Simulation summary

When amorphous Ge$_{24}$Te$_{76}$ (at.%) is calculated with r2SCAN+rVV10 (remark: a learned potential made the glass), the mass density is 5.318 g cm⁻³, the Young modulus is 18.2 GPa, the mean coordination is 2.56, the avg. bond length is 2.695 Å and the formation energy E$_f$ is 0.0736 eV atom⁻¹. We ran r2SCAN with HSE06's shift on amorphous SiO$_2$–SrO (61 mol% SiO$_2$, 39 mol% SrO) (remark: a learned potential made the glass) and found that its calculated Tauc bandgap E$_g$ is 6.14 eV and its index of refraction at 633 nm is 1.612. We ran r²SCAN on amorphous SiO$_2$–B$_2$O$_3$–CaO (67.1 mol% SiO$_2$, 17.6 mol% B$_2$O$_3$, 15.3 mol% CaO) (remark: a learned potential made the glass) and found that its ε(0) is 4.68. We ran r2SCAN+D3 on amorphous Ge$_{14}$Sb$_{25}$Se$_{61}$ (at.%) (remark: a learned potential made the glass) and found that its calculated E$_{gap}$ (excl. tail states) is 1.70 eV. When amorphous Ge$_{31}$Si$_{38}$Se$_{31}$ (at.%) is calculated with r2SCAN with HSE06's shift (remark: a learned potential made the glass; this method failed a lab check: Tauc gap, between like materials), the calculated Tauc bandgap E$_g$ is 0.986 eV. When amorphous Si77La23 oxide is calculated with r²SCAN (remark: a learned potential made the glass), the ε(0) is 8.03. We ran r²SCAN on amorphous Co55B25Zr15Hf5 (remark: a learned potential made the glass) and found that its mass density is 8.308 g cm⁻³, its mean coordination is 11.5, its avg. bond length is 2.511 Å and its formation energy E$_f$ is -0.193 eV atom⁻¹. When amorphous As34Sb27Se39 is calculated with r²SCAN (remark: a learned potential made the glass), the ε(0) is 22.5. When amorphous Si$_{0.89}$Sr$_{0.11}$O$_{1.09}$N$_{0.54}$ is calculated with r2SCAN with HSE06's shift (remark: a learned potential made the glass), the calculated Tauc bandgap E$_g$ is 5.14 eV and the index of refraction at 633 nm is 1.650. When amorphous Zr36Ti27Hf22Y15 oxide is calculated with r2SCAN with HSE06's shift (remark: a learned potential made the glass), the calculated Tauc bandgap E$_g$ is 4.43 eV and the index of refraction at 633 nm is 2.178. When amorphous C29H28Si27N16 at 2.484 g/cm³ is calculated with r2SCAN with HSE06's shift (remark: a learned potential made the glass; this method failed a lab check: refractive index), the index of refraction at 633 nm is 2.178. We ran a learned potential on amorphous Ga$_5$Ge$_6$As$_{27}$S$_{62}$ (at.%) and found that its mass density is 2.913 g cm⁻³, its number density is 36.58 atoms/nm³ and its mean coordination number ⟨r⟩ is 2.505. We ran r²SCAN on amorphous Ta$_2$O$_5$–Sc$_2$O$_3$ (56 mol% Ta$_2$O$_5$, 44 mol% Sc$_2$O$_3$) (remark: a learned potential made the glass) and found that its ε(0) is 19.4. When amorphous Al$_2$O$_3$-Y$_2$O$_3$ (molar ratio 77:23) is calculated with r2SCAN with HSE06's shift (remark: a learned potential made the glass), the calculated Tauc bandgap E$_g$ is 5.77 eV and the index of refraction at 633 nm is 1.739. When amorphous Al75Si25 oxynitride with 16% N is calculated with r²SCAN (remark: a learned potential made the glass), the ε(0) is 8.01. We ran r²SCAN on amorphous Ge$_{27}$As$_{22}$Se$_{51}$ (at.%) (remark: a learned potential made the glass) and found that its ε(0) is 11.7.